Computed values

Formula & Symmetry & Case & Method & Remark & Result \\
\hline
a-In–Ga–Zn–O with cation ratio In:Ga:Zn = 1:2:1 & - & O atom (bonded to 1 In, 1 Ga and 1 Zn; 3.22 Å from the defect) at an O vacancy (charge 0; the missing O was bonded to 1 In, 1 Ga and 1 Zn; nearest metals Ga at 1.7 Å, In at 1.8 Å, Zn at 1.9 Å, Ga at 3.7 Å and In at 4.0 Å) & HSE06 on r²SCAN geometries & such values missed their lab check; a learned potential made the glass & ¹⁷O QCC (C_Q) 4.52 MHz \\
amorphous AlN with one added Ir atom & - & total charge -1, EF halfway between the band edges, sample mean over cells with the metal at each cell's lowest-energy site & DFT-r2SCAN & not checked against measurements; a learned potential made the glass & heat of solution relative to bulk Ir 2.32 eV; solution energy with a gas-phase Ir atom as reference -4.78 eV \\
H-passivated Ge(111) slab, one H per top Ge atom, with 0.8 HCl per square nanometre adsorbed on it & - & 1.25 nm² supercell & r²SCAN+rVV10 & a rebuilt layer, which a real surface needn't reach; from a provisional projection & mean Cl-Ge ICOHP for added Cl bonded to 1 Ge -5.71 eV; mean ICOBI per Cl–Ge bond, added Cl with 1 Ge neighbours 0.81 \\
reaction Ir(EtCp)(cod)* + H* → Ir(cod)* + EtCpH* on Ir(211) precovered with 5.5 H per nm² & - & 1.82 nm² cell, EtCpH: 1-ethylcyclopentadiene, cod: 1,5-cyclooctadiene & rev-vdW-DF2 & this method missed its lab check on clean surfaces' barriers; an adsorbate's ring lies on the surface, and has nearly left its metal; the barrier may be far too high, as the path may not begin at the reactant's lowest pose; the barrier may be too low, as DFT didn't follow the whole path; only an estimate, as no saddle converged & Ea relative to separately adsorbed reactants 2.63 eV \\
a regular Hf atom (as a self-trapping site) near the interface of amorphous HfO2 on amorphous InGaZn4O7 & - & 0.6 Å into the amorphous HfO2 from interface 1, at a site bonded to 5 O, Fermi level at the VBM of amorphous InGaZn4O7 & DFT-HSE06 & one site in one model; not checked against measurements & formation energy from the neutral site as built, charge 0 0.00 eV \\
bare hexagonal La2O3(0001) & - & F atom (bonded to C, and to La of the surface) of intact adsorbed hexafluoroacetylacetone (enol), coverage 0.83 per nm² & r²SCAN ΔSCF on r²SCAN+rVV10 geometries & not checked against measurements & initial-state part of the F 1s shift (relative to F bonded to C in gaseous Hhfac, a mean over 3 such atoms) -0.45 eV \\
the gas-phase silylation Ni(dmap)2 + Si2H6 → Ni(SiH3)(dmap) + SiH3OCH(CH2N(CH3)2)(CH3) & - & dmap: 1-dimethylamino-2-propoxide & ωB97M-V//ωB97X-D3(BJ) & - & κ(Eckart, 100 °C) at the highest triplet-path TS 1; κ(Eckart, 200 °C) at the highest triplet-path TS 1; κ(Eckart, 300 °C) at the highest triplet-path TS 1; κ(Eckart, 400 °C) at the highest triplet-path TS 1 \\
pristine Ru(0001) & - & band of the antisymmetric deformation of CH3 bonded to C (8 modes per cell) at the reacting site after the step SiH3(NiPr2) → SiH3* + NiPr2*, 1.0 nm² surface cell & r²SCAN+rVV10 & such values missed their lab check in r2SCAN+rVV10; the product may have lower forms & harmonic wave number of the lowest-energy mode in the band 1406 cm-1; maximum harmonic wavenumber among the band's modes 1499 cm-1 \\
gas-phase oxidative addition Ru(Me-amd)2(CO) + SiH2Cl2 → Ru(Me-amd)2(SiH2Cl)Cl(CO) & - & Me-amd: N,N'-dimethylacetamidinate & r²SCAN-D4//ωB97X-D3(BJ) & the same calculation in ωB97M-V missed its lab check on activation energies & singlet TS enthalpy relative to isolated reactants (T = 298 K) -20.7 kJ mol⁻¹ \\
interstitial H in non-crystalline In-Al oxide of metal ratio In:Al = 2:1 & - & per-site values, averaged & DFT-HSE06 & a learned potential made the glass; not checked against measurements; leaves out levels buried in the valence band, so may be too shallow; some of its traps are shallow in r2SCAN, and may ionise in a larger cell & occupied Kohn-Sham defect eigenvalue with respect to the CBM at charge -1, OH group beside two trapped electrons -0.66 eV \\
C on O's site with added H near the interface of amorphous Al2O3 on β-Ga2O3(-201) & - & 0.8 Å into the β-Ga2O3 from interface 1 & DFT-r2SCAN & one site in one model; a metastable level in HSE06; the passivant doesn't stay bonded at the defect; includes a wider rearrangement of the stack; an unsure charge correction; the same calculation in HSE06 missed its lab check & ε(+5/+4) above the β-Ga2O3 valence band maximum 2.61 eV \\
neodymium-doped ZrO2 in the polar Pca2_1 phase, Nd on 6.25% of cation sites with compensating V_O on 1.56% of O sites & - & (001) film, biaxial strain ε = 0%, one quasi-random cation arrangement in a Zr30Nd2O63 cell & r²SCAN+rVV10 & - & mean Nd charge state from Bader partitioning, positive for electron loss 2.20 e; mean Zr charge state from Bader partitioning, positive for electron loss 2.68 e; mean O charge state from Bader partitioning, positive for electron loss -1.35 e \\
HfSiO4 & I41/amd & Re on Hf's site & r²SCAN with HSE06 band edges & the carriers may be the host's own; a charge may not be stable & lowest thermodynamically stable charge state -3 e \\
reaction MoO(acac)2* → Mo(acac)2* + O* on Mo(111) & - & acac: acetylacetonate & harmonic transition-state theory on rev-vdW-DF2 & this method missed its lab check on barriers & log10 k_fwd (s⁻¹) at 200 °C 6.0; log10 k_fwd (s⁻¹) at 300 °C 7.2; log10 k_fwd (s⁻¹) at 400 °C 8.0; log10 of the reverse rate constant in s⁻¹ at 300 °C, per site at unit coverages 6.6 \\
a-In–Ga–Zn–O with cation ratio In:Ga:Zn = 3:1:1 & - & O atom (bonded to 2 In and 2 Zn; 3.33 Å from the defect) at interstitial H (charge -1; as H on metal; nearest metals Zn at 1.6 Å, In at 1.9 Å, In at 2.3 Å, Zn at 3.0 Å and Zn at 3.5 Å) & HSE06 on r²SCAN geometries & such values missed their lab check; a learned potential made the glass; usually not the lowest form at this charge; the sign means little, as η is near 1 & ¹⁷O QCC (C_Q) -2.02 MHz \\
the aqueous equilibrium [RuBr(H2O)5]²⁺ + Br⁻ ⇌ [RuBr2(H2O)4]⁺ + H2O & - & - & r²SCAN-D4/SMD//B3LYP-D4 with no outer waters & the same calculation in ωB97M-V/SMD missed its lab check; the method's mean absolute error on like measurements is 10.1 log units & log K for binding at 25 °C 12.1 \\
Mo3Al intermetallic & Pm-3n, #223 & point defect Re_{Mo}, rich limits from the elemental reference phases or the onset of spontaneous vacancy formation, neglecting secondary compound phases & PBEsol on r²SCAN geometries & not checked against measurements & solution energy of Re under Mo-rich conditions, relative to bulk Re 0.10 eV; solution energy of Re under Al-rich conditions, relative to bulk Re -0.22 eV \\
amorphous In-Zn-O with In:Zn = 5:1 & - & Zn atom (bonded to 4 O; 2.36 Å from the defect) at two interstitial H from a split H2 (charge 0; as one H on metal and a hydroxyl; the metals nearest to either H are In at 1.8 Å, Zn at 2.3 Å, Zn at 2.4 Å, In at 2.8 Å and In at 2.8 Å) & HSE06 on r²SCAN geometries & such values missed their lab check; a learned potential made the glass & ⁶⁷Zn C_Q -30.0 MHz \\
silicon carbide & P63mc, #186 & F_i at the 90° C-core Shockley partial in the basal plane, 4H polytype, Burgers vector 1/3⟨1-100⟩, line along ⟨11-20⟩, glide plane (0001), core structure: glide set, with the double-period reconstruction, one defect per 12.3 Å of line & DFT-r2SCAN & this method missed its lab check in Si & binding energy to the dislocation (positive = attractive) at a Fermi level 0.48 eV above the VBM 2.91 eV; binding energy to the dislocation (positive = attractive) at a Fermi level 2.4 eV above the VBM 1.74 eV \\
Rh adatom on W(100) & - & - & transition-state theory on PBEsol with r²SCAN+rVV10's prefactor & the same calculation in r2SCAN+rVV10 missed its lab check on barriers; the prefactor is assumed, and may be tenfold off & exchange frequency per pathway with a surface atom at 25 °C 1.9e-12 s⁻¹; exchange frequency per pathway with a surface atom at 100 °C 1.2e-07 s⁻¹; exchange frequency per pathway with a surface atom at 250 °C 0.039 s⁻¹; exchange frequency per pathway with a surface atom at 400 °C 44 s⁻¹ \\
amorphous InGaZnO4 containing an O_i defect & - & at a site where it rests at charge 0 as a peroxide ion, with O bonded to Ga at 1.86 Å, and O bonded to Zn at 2.01 Å, In at 2.15 Å & HSE06 (relaxed in HSE06) & a learned potential made the glass; not checked against measurements, and a related check on crystals missed; one site in one model; includes a lasting rearrangement of the glass; a lower form of another sort isn't counted & correlation energy U including structural relaxation -1.17 eV \\
polar orthorhombic (Pca21) HfO2 with Y on 3.12% of the cation sites and V on 3.12% of the cation sites & - & stress-free, one quasi-random Hf30YVO64 cell, single domain, axis 1 the long one and 3 along the polarization as counted from fluorite & DFT-PBEsol & not checked against measurements & C11 321 GPa; C22 373 GPa; C33 371 GPa; C23 121 GPa; C13 97 GPa; C12 121 GPa \\
a-HfO2/a-InGaZnO4 stack & - & Hf atom (bonded to 5 O at 2.05 to 2.12 Å; 2.1 Å from the defect's centre; 1.3 Å into the amorphous HfO2 from the interface) at an O vacancy (charge 0; 1.8 Å into the amorphous HfO2 from the interface) in a stack & HSE06 ΔSCF & atoms' shifts narrowly missed their lab check; one small model of the interface; this charge may be bound only by the small cell; the frozen core made Hf's shifts 21% too large in test molecules & EB − ⟨EB⟩ for Hf 4f (average taken inside the amorphous HfO2 without the defect) -0.66 eV \\
Si(100)-(2×1) surface with every surface dimer terminated by one Cl per atom & - & etch step (*Si)SiCl3 + Br(g) → *Si• + SiBrCl3(g) (Br• breaking the last Si-Si back bond; once the site has reacted with 2 Cl2), 1.18 nm² supercell & r²SCAN+rVV10 & includes the strain of a crowded layer & Si-Br separation at the saddle point (bond formed in the reaction) 2.98 angstrom; r‡(Si-Si), bond cleaved in the reaction 2.66 angstrom; lower bound on the magnitude of the transition-state imaginary frequency 271 cm-1 \\